Relaxed structures from a DFT study of an O vacancy near the interface of amorphous SiO2 on β-Ga2O3(010)

They can include metastable forms and reference structures, such as a clean host or a free molecule. Learned potentials proposed many of the starting structures, and made any amorphous part.

A periodic cell (Ga128O351Si80, charge +1, net moment 1 μB), relaxed in HSE06:
559
Lattice="9.5114 11.2917 0 -14.9839 11.2917 0 0 0 24.9266" pbc="T T T"
O 1.227 3.106 0.134
O -1.523 14.404 0.146
O -6.257 16.417 0.327
O -3.497 5.144 0.356
O -5.058 14.019 0.444
Ga -5.2 18.011 0.433
O -2.31 2.748 0.454
Ga -5.525 5.11 0.516
Ga -2.474 6.744 0.506
O -4.608 10.508 0.536
O 7.647 10.515 0.534
Ga -8.256 16.434 0.507
Ga 0.229 4.554 0.565
Ga -10.873 12.215 0.647
Ga -2.532 15.832 0.599
Ga 1.374 12.211 0.687
O -9.716 15.487 0.729
O -7.654 7.037 0.78
O 4.605 7.048 0.784
O -3.847 8.076 0.794
O -8.255 9.605 0.825
O 3.992 9.62 0.81
O -8.872 12.632 0.809
O 3.381 12.657 0.833
O 2.511 15.485 0.773
O -6.575 19.363 0.754
O 1.129 6.111 0.897
O -1.618 17.389 0.899
O 0.526 8.797 0.994
Ga -6.673 10.382 0.995
Ga 5.575 10.392 0.979
Ga -14.406 11.213 0.982
Ga -2.159 11.23 1.01
O -12.765 11.943 0.988
O -0.52 11.965 1.033
O -2.25 20.08 0.979
Ga 2.885 6.435 1.211
Ga 0.143 17.704 1.213
O -4.256 18.092 2.026
O -1.504 6.829 2.076
O -0.72 4.153 2.153
Ga 0.41 7.46 2.22
Ga -9.342 9.544 2.243
Ga 2.909 9.56 2.232
O -2.243 9.808 2.205
Ga -10.528 15.131 2.241
O -3.469 15.416 2.192
Ga -2.336 18.738 2.2
O -4.975 21.083 2.171
O 0.005 1.177 2.287
O -5.327 5.91 2.268
O -2.733 12.478 2.323
O -11.206 13.428 2.305
Ga 1.72 15.128 2.296
O -8.06 17.203 2.269
Ga -2.494 3.424 2.381
Ga -6.592 7.223 2.389
Ga 5.663 7.228 2.395
O -5.913 8.946 2.373
O 6.343 8.948 2.355
O -10.463 10.947 2.377
O 1.794 10.968 2.371
Ga -7.915 12.827 2.408
Ga 4.362 12.843 2.409
Ga -13.096 13.076 2.406
O 1.042 13.425 2.38
O -7.156 14.508 2.382
O 5.104 14.53 2.384
Ga -5.244 14.681 2.391
O 3.183 5.161 2.494
O -9.826 7.714 2.503
O 2.442 7.73 2.509
Ga -3.982 9.089 2.5
O -6.647 11.486 2.515
O 5.627 11.498 2.499
Ga -0.851 13.066 2.483
O 0.423 16.433 2.502
Ga -6.712 20.37 2.468
Ga 0.288 4.324 3.7
Ga -5.007 4.593 3.736
O -3.001 4.836 3.731
Ga -2.361 6.579 3.724
Ga -1.088 9.944 3.715
Ga -7.751 15.872 3.732
O -5.756 16.106 3.736
Ga -5.113 17.848 3.677
Ga -3.821 21.224 3.672
Ga -1.012 0.892 3.755
O -2.216 2.268 3.808
O 1.531 2.984 3.785
O 0.883 6.072 3.841
O 0.038 8.517 3.793
O 3.974 9.652 3.839
Ga -3.747 12.181 3.793
O -4.969 13.543 3.834
O -9.568 15.286 3.83
Ga -2.474 15.586 3.758
O -6.379 19.175 3.84
O -2.715 19.78 3.779
O -7.524 6.941 3.919
O 4.742 6.951 3.93
O -3.638 7.897 3.869
O -8.302 9.638 3.863
Ga 5.792 10.227 3.926
O -4.434 10.444 3.885
O 7.832 10.438 3.862
O -12.711 11.688 3.852
O -0.457 11.695 3.906
Ga -10.689 11.952 3.902
Ga 1.575 11.979 3.896
O -8.882 12.597 3.941
O 3.39 12.612 3.931
O -1.214 14.263 3.864
O 2.688 15.289 3.876
O -1.874 17.335 3.853
Ga 2.885 6.351 3.999
Ga -6.48 10.22 3.95
Ga 0.133 17.617 3.999
O -0.703 4.071 5.231
O -0.036 1.087 5.312
Ga -2.522 3.446 5.326
O -5.228 5.709 5.329
O -1.44 6.739 5.313
Ga 0.385 7.377 5.346
O -2.052 9.714 5.311
Ga -13.199 13.004 5.267
O -11.239 13.278 5.322
O 5.038 14.487 5.347
Ga -10.6 15.035 5.335
O -3.459 15.323 5.297
O -7.976 16.977 5.346
O -4.209 18.001 5.282
Ga -2.379 18.623 5.336
O -4.782 20.986 5.272
O 3.176 5.131 5.444
Ga -6.468 7.052 5.423
Ga 5.797 7.057 5.434
O -9.905 7.609 5.421
O 2.369 7.642 5.415
O -5.904 8.839 5.387
O 6.365 8.845 5.38
Ga -3.894 9.103 5.393
Ga -9.286 9.377 5.379
Ga 3.002 9.402 5.362
O -10.532 10.726 5.444
O 1.758 10.745 5.409
O 5.619 11.368 5.445
O -2.785 12.38 5.355
Ga 4.409 12.747 5.439
Ga -0.947 12.991 5.356
O 1.036 13.272 5.389
O -7.244 14.456 5.363
Ga -5.287 14.704 5.356
Ga 1.681 15.032 5.405
O 0.437 16.391 5.437
Ga -6.619 20.383 5.365
O -6.681 11.346 5.479
Ga -7.892 12.722 5.473
O 1.536 2.938 6.71
Ga 0.305 4.29 6.733
Ga -1.017 0.852 6.837
O -2.241 2.198 6.789
Ga -5.004 4.492 6.835
O -3.006 4.733 6.798
Ga -2.445 6.507 6.843
O -3.652 7.89 6.85
O -5.025 13.471 6.823
O -1.196 14.139 6.85
Ga -2.438 15.475 6.81
Ga -7.773 15.743 6.847
O -5.796 15.994 6.826
Ga -5.223 17.762 6.802
O -6.431 19.148 6.828
Ga -3.76 21.144 6.798
O 0.927 6.013 6.891
O 0.134 8.481 6.912
O -8.318 9.541 6.946
O 3.988 9.552 6.921
Ga -1.058 9.862 6.861
Ga -6.455 10.109 6.923
Ga 5.826 10.136 6.896
O -4.421 10.388 6.889
O 7.855 10.395 6.882
O -12.712 11.633 6.867
O -0.433 11.629 6.904
Ga 1.548 11.895 6.934
Ga -3.786 12.135 6.867
O 3.371 12.476 6.932
O -9.612 15.166 6.892
O -1.831 17.223 6.881
O -2.63 19.709 6.924
Ga 2.937 6.282 6.979
O -7.456 6.846 6.955
O 4.804 6.865 6.965
Ga -10.76 11.868 6.988
O -8.944 12.449 6.973
O 2.672 15.185 6.953
Ga 0.204 17.524 6.959
O -0.684 3.984 8.238
Ga -13.218 13.108 8.164
O 0.06 0.991 8.348
Ga -2.498 3.331 8.281
Ga -0.941 12.923 8.301
O -7.28 14.323 8.345
O 5.032 14.355 8.313
Ga -5.279 14.582 8.33
O -3.437 15.206 8.322
Ga -6.663 20.35 8.319
O -4.815 20.899 8.303
O -5.13 5.659 8.373
O -1.465 6.638 8.41
Ga 0.4 7.256 8.431
O -9.907 7.528 8.422
O 2.384 7.579 8.421
O -5.919 8.79 8.398
O 6.371 8.805 8.432
Ga -3.906 9.079 8.351
O -2.051 9.617 8.4
O 5.605 11.323 8.415
O -2.762 12.263 8.39
O -11.319 13.214 8.365
O 0.469 16.326 8.432
O -7.987 16.894 8.445
O -4.252 17.867 8.365
Ga -2.357 18.354 8.407
O 3.238 5.082 8.476
Ga -6.412 6.97 8.491
Ga 5.805 7.006 8.511
Ga -9.306 9.287 8.478
Ga 2.977 9.341 8.456
O 1.752 10.712 8.492
O -6.709 11.303 8.454
Ga -7.991 12.614 8.531
Ga 4.337 12.647 8.477
O 1.045 13.24 8.466
Ga -10.587 14.95 8.452
O -10.58 10.64 8.593
Ga 1.748 15.017 8.585
O 1.451 2.925 9.669
O -2.91 4.557 9.723
O -5.724 15.837 9.736
O -2.073 2.115 9.793
Ga 0.206 4.284 9.779
O -3.732 7.799 9.771
Ga -6.423 10.076 9.849
O -1.28 13.974 9.822
Ga -2.436 15.368 9.833
O -6.302 19.16 9.815
Ga -3.979 20.543 9.841
Ga -0.893 0.776 9.911
Ga -4.858 4.332 9.861
O 0.974 5.917 9.919
Ga -2.548 6.379 9.879
Ga 5.814 10.154 9.866
O -4.44 10.354 9.853
O 7.88 10.391 9.908
Ga -3.728 12.029 9.941
O -4.913 13.381 9.86
Ga -7.696 15.624 9.886
O -1.753 17.045 9.888
Ga 0.187 17.489 9.945
Ga -5.253 17.62 9.902
Ga 2.954 6.217 10.024
O -7.441 6.841 9.991
O 4.796 6.958 10.024
O -0.032 8.235 10.023
O -8.275 9.54 9.988
O 3.957 9.616 9.983
Ga -1.089 9.688 9.965
O -0.449 11.44 9.977
Ga 1.496 11.942 9.985
O 3.317 12.473 10.006
O -9.496 14.975 9.959
O -8.988 12.33 10.085
O 2.816 15.368 10.053
O -2.894 19.181 10.075
Ga -10.77 11.602 10.246
O -12.703 10.911 10.374
O -11.474 13.119 11.218
O -7.135 14.4 11.234
O 5.172 14.357 11.207
Ga -2.475 3.183 11.275
O -9.841 7.492 11.283
Ga -4.096 8.699 11.342
Ga -0.94 12.859 11.284
Ga -5.254 14.517 11.312
O 0.784 16.299 11.331
Ga -6.801 20.149 11.342
O 0.366 0.98 11.439
Ga 1.758 2.333 11.355
O -0.641 3.904 11.391
O 3.808 5.037 11.405
Ga -6.917 5.698 11.356
O -4.997 5.668 11.391
O 2.43 7.536 11.359
O -2.359 9.581 11.419
O 0.897 13.131 11.4
O -3.368 15.082 11.427
O -5.034 20.909 11.43
O 6.321 9.125 11.481
O -5.904 9.177 11.516
O 5.476 11.408 11.464
O -7.894 17.024 11.471
Ga 0.592 7.264 11.646
Ga -9.067 9.078 11.6
Ga 3.086 9.224 11.591
O -6.863 11.404 11.619
O -2.696 12.103 11.59
Ga -7.959 12.834 11.554
Ga 4.283 12.83 11.556
Ga -10.467 14.648 11.558
O -2.406 6.168 11.676
Si -13.694 10.954 11.713
O -5.223 17.316 11.715
Ga -9.708 17.549 11.65
Ga -2.088 18.36 11.685
O 1.65 10.42 11.816
O -10.463 10.383 11.864
Ga 0.742 14.76 12.19
Si -3.82 6.186 12.484
Si -2.261 10.782 12.508
O -1.068 14.405 12.535
Si -6.628 17.533 12.505
O 1.665 3.576 12.586
Si -6.657 10.128 12.636
Si 5.614 10.177 12.563
O -0.068 8.621 12.679
O -9.301 13.439 12.689
O -2.632 19.783 12.696
O -2.316 2.228 12.808
Si 0.244 4.324 12.793
O 0.355 5.892 12.808
O -0.711 11.151 12.838
Si -2.412 15.357 12.776
O -2.125 16.91 12.791
O -6.819 19.085 12.814
O -4.132 7.709 12.861
O -5.201 13.661 12.921
O -8.038 9.449 13.029
O 4.192 9.611 12.969
Si 0.555 10.037 12.986
O -12.785 11.033 13.015
O 3.201 12.811 12.977
O -7.153 6.233 13.107
Si -11.559 9.913 13.06
O 4.935 6.725 13.34
O -3.684 5.196 13.749
O 1.894 15.016 13.716
O -10.211 15.402 13.744
O -3.18 10.469 13.751
O 6.573 10.618 13.75
O -6.611 16.634 13.834
O -5.783 10.587 13.877
O -0.45 3.589 14.048
O -3.081 14.69 14.073
Si -1.644 2.506 14.23
Si 3.009 13.793 14.194
Si -9.288 14.127 14.184
Si -4.463 13.872 14.323
Si 1.866 16.656 14.327
Si 4.495 5.622 14.408
O 1.03 10.067 14.528
O -10.982 9.924 14.552
Si 7.932 10.794 14.633
O -7.801 14.47 14.615
O 4.35 14.533 14.576
Si -4.439 10.871 14.712
O 0.333 16.787 14.846
O -1.216 1.068 14.876
O 2.942 5.622 14.861
Si -3.909 4.169 14.974
O -4.243 12.431 15.049
Si -6.689 15.572 15.04
O -2.666 3.211 15.261
O -9.964 13.227 15.313
O -5.323 14.797 15.321
O 2.333 13.075 15.443
O -6.628 5.439 15.545
O 1.22 7.571 15.623
O -9.462 16.962 15.636
O -1.355 18.74 15.642
Si -10.888 9.059 15.915
Si 1.215 9.186 15.877
O -4.508 9.92 15.993
O 7.637 10.005 16.006
Si 2.233 6.385 16.107
Si -0.332 17.563 16.122
O -4.227 4.934 16.351
O -5.077 7.372 16.424
O -7.09 16.278 16.419
O 5.149 9.15 16.515
O 2.641 9.601 16.508
Si -5.517 5.85 16.645
O -9.496 9.488 16.596
O -7.795 18.764 16.581
O -6.986 9.153 16.651
Si -8.326 17.262 16.732
O -8.58 7.029 16.808
O 3.484 7.128 16.817
Si -5.412 8.883 16.839
Si 6.713 8.986 16.843
Si -10.348 13.366 16.882
O -12.047 9.456 16.962
O 0.108 9.564 16.993
O -11.858 12.823 16.997
Si 1.911 13.288 16.977
O 1.534 5.31 17.116
O 0.387 12.778 17.086
O -1.049 16.506 17.142
Si 3.772 8.676 17.183
Si -8.352 8.574 17.255
O -10.255 14.917 17.348
O 2.007 14.852 17.396
O -9.371 12.524 17.86
O 2.872 12.462 17.978
O -6.061 5.564 18.145
O -8.871 16.93 18.221
O 0.827 1.866 18.272
O -1.913 13.205 18.335
O -1.689 2.174 18.387
O -5.159 9.032 18.406
O 6.808 9.271 18.408
Si -12.628 12.702 18.412
O -4.449 13.432 18.389
O -3.436 10.983 18.477
O 8.785 10.983 18.5
Si -0.394 12.71 18.498
O -6.999 13.318 18.514
O 5.274 13.28 18.53
Si -12.229 9.682 18.56
Si -0.04 9.717 18.601
Si 1.053 5.5 18.672
Si 2.584 15.619 18.72
Si -9.723 15.652 18.714
Si -1.612 16.742 18.67
O -0.553 5.43 18.776
O 3.683 8.689 18.803
O -3.218 16.625 18.757
Si -0.494 1.238 18.92
O -8.495 8.564 18.869
O -12.642 11.186 18.907
Si -3.236 12.526 18.931
O -1.143 18.254 18.939
O 1.583 6.98 18.998
O -1.183 8.681 19.046
O -0.476 11.202 19.016
O -3.902 19.988 19.002
Si -8.476 13.045 19.116
Si -2.963 2.689 19.227
Si 3.813 13.021 19.175
Si -5.713 13.967 19.233
O -2.871 4.296 19.342
O -10.89 9.435 19.432
O 1.31 9.47 19.447
Si -4.358 9.994 19.388
Si 7.817 10.015 19.383
O -5.566 15.567 19.359
O -11.868 13.646 19.468
O 0.4 13.648 19.533
Si -9.884 8.189 19.628
Si 2.346 8.245 19.619
O -8.934 14.534 19.574
O 3.375 14.524 19.608
O -10.912 16.112 19.693
O 1.413 16.109 19.71
O 1.584 4.443 19.79
O -1.077 15.762 19.848
Si -1.725 5.3 19.88
Si -4.392 16.552 19.871
O -2.463 6.701 20.123
O -5.102 17.964 20.082
Si -4.863 19.536 20.198
O -6.306 20.209 20.155
Si 2.975 3.76 20.267
Si -2.109 8.253 20.279
O -3.477 9.068 20.341
O -5.335 10.853 20.339
O -8.576 12.012 20.345
Si 0.31 15.067 20.315
O 6.965 10.861 20.45
O 3.727 12.01 20.418
O -0.544 1.22 20.556
O -3.319 12.478 20.564
O -5.722 13.407 20.753
O 6.567 13.441 20.751
O 2.658 7.864 21.138
O -9.634 7.785 21.154
Si -4.809 12.147 21.191
Si 7.488 12.196 21.218
O -1.029 4.888 21.299
O -3.723 16.165 21.311
O -4.202 19.966 21.606
O -1.381 8.591 21.677
Si -9.245 11.671 21.79
Si 3.025 11.694 21.846
O -10.753 12.23 21.8
O 1.512 12.242 21.84
O -11.775 14.696 21.828
O 0.537 14.723 21.877
O -9.057 10.097 22.102
O 3.231 10.133 22.186
Si -9.4 8.581 22.533
Si 2.861 8.609 22.547
O -4.899 11.879 22.731
Si -11.551 13.311 22.732
O -0.225 2.912 22.836
Si -1.141 4.236 22.752
O 7.372 11.97 22.759
Si 0.715 13.324 22.774
Si -3.879 15.53 22.769
O -8.432 12.465 22.939
O -2.98 14.197 22.864
O -5.455 15.133 22.945
O -2.717 3.844 22.954
O 3.818 12.535 22.971
O -13.07 12.751 22.956
O -0.815 12.78 22.965
Si -4.631 20.034 23.143
O -8.153 7.769 23.231
O 4.087 7.765 23.242
Si -1.859 8.726 23.198
O -6.169 20.627 23.349
O -3.408 9.302 23.377
O -10.718 8.432 23.455
O 1.531 8.452 23.452
Si 0.773 2.126 23.839
O -4.675 18.573 23.772
O -1.886 7.288 23.868
Si -1.966 13.42 23.856
O -3.599 20.996 23.928
O -5.874 6.276 24.041
O -0.854 9.728 23.966
O -8.597 17.602 24.036
O -0.846 5.029 24.128
Si -6.949 7.44 24.222
Si 5.3 7.46 24.224
O -10.898 13.504 24.165
O 1.342 13.51 24.217
O -3.611 16.324 24.16
O -6.012 8.813 24.31
O 6.225 8.842 24.306
Si -7.968 12.84 24.396
Si 4.287 12.883 24.428
O -7.485 14.41 24.361
O 4.767 14.459 24.407
Si -5.989 15.011 24.437
O -0.14 0.904 24.501
Si -3.233 3.75 24.452
Si -11.551 9.439 24.465
Si 0.711 9.453 24.48
O -10.705 10.772 24.469
O 1.548 10.79 24.484
Ga -4.779 12.245 24.462
O -2.879 12.188 24.509
Ga 7.475 12.273 24.495
Si -4.432 9.108 24.581
Si -7.173 20.412 24.565
O -6.644 11.93 24.771
O 5.609 11.962 24.783
